Q: What does PBE+U give for murdochite-type Ni6MnO8 (space group Fm-3m, cubic)?
A: The net spin moment is 0.20 μ_B/atom.

Task: estimate the GGA-PBE result for TiCoAl2 (space group I4/mmm, tetragonal).
Answer: net spin moment 0.33 μ_B/atom